DFT results

DFT-LDA predicts that polar orthorhombic (Pca21) HfO2 with Al on 6.25% of the cation sites and Ta on 6.25% of the cation sites ((001) film at -2% biaxial strain, one quasi-random Hf28Al2Ta2O64 cell, single domain, axis 1 the long one and 3 along the polarization as counted from fluorite) (remark: not checked against measurements) has a piezoelectric constant d33,f of a clamped film (along its normal) of -2.36 pm/V.
DFT (PBEsol) predicts that Cl on the Co sublattice at the coincidence-site interface of B20 CoSi(001) and O-terminated α-quartz SiO2(0001) (interfacial solute density of one atom per 1.54 nm², 8:7 surface cells in coincidence at 0°, SiO2 side strained by 2.9% and 1.8%) (remark: not checked against measurements; an idealized interface, with no sites tried inside the SiO2; the partner has distorted; the host has moments that may be an artifact; the interface was relaxed in a higher electronic state; the solute relaxes over 1 Å off that site) has a segregation energy from a substitutional site in bulk CoSi (negative if bound) (most stable site) of -6.79 eV.
r²SCAN+rVV10 predicts that HfO2 (T phase, P42/nmc symmetry) (epitaxial constraint: polar phase (111), biaxial strain 0%, orientation chosen by lowest energy for this phase) has a volume per cation site of 32.97 Å³ and a mean in-plane stress (positive if tensile) of 0.0 GPa.
DFT-LDA gives the polar Pca2₁ phase of HfO2 with 6.25 cat.% Mg and compensating vacancies on 3.12% of O sites (film orientation (111), biaxial strain 0%, alloy model: one Hf30Mg2O62 SQS, domain state: single, tensor axes: 1 = long axis, 3 = P direction from the fluorite reference) (remark: not checked against measurements) an elastic constant C11 of 384 GPa, an elastic constant C22 of 393 GPa, an elastic constant C33 of 399 GPa, an elastic constant C23 of 138 GPa, an elastic constant C13 of 126 GPa and an elastic constant C12 of 157 GPa.
scalar-relativistic ωB97M-V predicts that a free pair of neutral aluminum and copper atoms (lowest-lying state found, measured from the free-atom dissociation limit) (remark: not checked against measurements) has an interaction energy (1.1 Å apart) of 34.03 eV, an interaction energy (1.2 Å apart) of 21.62 eV, an interaction energy (1.3 Å apart) of 13.84 eV, an interaction energy (1.4 Å apart) of 8.575 eV, an interaction energy (1.5 Å apart) of 4.977 eV and an interaction energy (1.6 Å apart) of 2.495 eV.
RPBE + transition-state theory with r²SCAN vibrations gives Al3Ti (I4/mmm) (stoichiometric crystal, D022 structure) (remark: the same calculation in r2SCAN missed its lab check on diffusion in compounds) a Arrhenius activation energy at 300 °C of the net-transport (not tracer) diffusivity of Ti (in the basal plane) of 3.90 eV, a log10 of the net-transport (not tracer) diffusivity of Ti in cm²/s at 100 °C (in the basal plane) of -52.7, a log10 of the net-transport (not tracer) diffusivity of Ti in cm²/s at 300 °C (in the basal plane) of -34.3 and a log10 of the net-transport (not tracer) diffusivity of Ti in cm²/s at 400 °C (in the basal plane) of -29.2.
B2GP-PLYP-D3(BJ)//ωB97X-D3(BJ) gives the gas-phase dissociative ionization e⁻ + tBuF → tBu + F⁺ + 2 e⁻ (parent molecule: tert-butyl fluoride) (remark: this method's mean absolute error is over its lab check's limit) a thermochemical threshold energy at 0 K of 22.23 eV.
HSE06 hybrid DFT gives Hf0.5Zr0.5O2 (polar orthorhombic, Pca2_1) with Ca on 3.12% of cation sites and O-site vacancies of which 1.56% of O sites are compensating and 3.12% uncompensated (zero stress, one Zr16Hf15CaO61 special quasirandom structure (SQS)) (remark: not checked against measurements) a calculated band gap (counting any defect levels) of 1.84 eV.
ωB97X-D3(BJ) predicts that gaseous ZnEt2(AsH3) (name: (arsine)diethylzinc) has a Hirshfeld charge on the Zn atom of 0.41 e, a Hirshfeld charge on each ethyl ligand of -0.27 e and a Hirshfeld charge on the arsine ligand of 0.12 e.
HSE06 hybrid DFT gives Mg incorporated on the Al sublattice in corundum (aluminum oxide) (atoms exchanged with reservoirs of the pure elements) (remark: a lower state may be missing; not checked against measurements) a formation energy with Fermi level in mid gap of 1.08 eV, a most stable charge with Fermi level in mid gap of -1 e, a formation energy with Fermi level at valence band top (charge +1) of 4.00 eV, a formation energy with Fermi level at valence band top (charge 0) of 4.44 eV and a formation energy with Fermi level at valence band top (charge -1) of 5.13 eV.
CCSD(T) with measured sublimation enthalpies and rev-vdW-DF2's formation energy of the solid gives the reaction 3 Rh(C2H4)2Cp(g) + 4 SiH3CH3(g) → Rh3Si4(s) + 3 CpH(g) + 8 C2H4(g) + 13/2 H2(g) a reaction enthalpy at 298 K of -1.97 eV.
r²SCAN-D4//ωB97X-D3(BJ) predicts that the gas-phase ligand-exchange reaction Ti(CH3)Cl3 + Si2H6 → TiH(CH3)Cl2 + SiH3SiH2Cl (remark: not checked against measurements; the saddle lies below the separated products) has an activation enthalpy at 298 K (from separated reactants, singlet path) of 111.1 kJ/mol.